First-principles data

[MS-B86bl] tetragonal Au5AgSb [P4/mmm, no. 123], Cd dopant on a Sb site, sublattice concentration 1/4: D(E) averaged from about 0.4 eV below to about 0.4 eV above E_F = 0.349 states/eV per atom
[PBEsol] Ga5AlN5P [Cm], C substituting for N (site 4 of 5), 20% C: D(E) averaged from about 0.4 eV below to about 0.4 eV above E_F = 0.086 states/eV per atom
[HISS] D022 VAl3 [I4/mmm], Bi substituting for Al (site 1 of 2), 1 in 27 (remark: doubtful: the average over energy may be far from the value at the Fermi level itself, and can even change the other way): D(E) averaged from about 0.4 eV below to about 0.4 eV above E_F = 0.165 states/eV per atom
[r2SCAN] hexagonal MnWN2 [P63/mmc, no. 194], Mo dopant on a W site, sublattice concentration 1/8: D(E) averaged from about 0.4 eV below to about 0.4 eV above E_F = 0.201 states/eV per atom, spin polarization near the Fermi level = -6.19 %, net μ_spin per cell = 39.77 Bohr magnetons, largest on-site spin moment = 4.246 Bohr magnetons
[WC] SrPd4In [F-43m], K substituting for Sr, 25% K (remark: doubtful): D(E) averaged from about 0.4 eV below to about 0.4 eV above E_F = 0.476 states/eV per atom
[PBEsol] orthorhombic BaNb4O6 [Cmmm, no. 65], Ta dopant on a Nb site (5-fold site), sublattice concentration 1/12: D(E) averaged from about 0.4 eV below to about 0.4 eV above E_F = 0.266 states/eV per atom
[vdW-DF-cx] L12 TaCo3 [Pm-3m], Be substituting for Co, 16.7% Be: D(E) averaged from about 0.4 eV below to about 0.4 eV above E_F = 0.600 states/eV per atom
[optPBE-vdW] FeCo5 [R32], Ni substituting for Fe, 1 in 4: D(E) averaged from about 0.4 eV below to about 0.4 eV above E_F = 1.135 states/eV per atom, spin polarization near the Fermi level = -48.13 %, net μ_spin per cell = 39.45 Bohr magnetons, largest on-site spin moment = 2.501 Bohr magnetons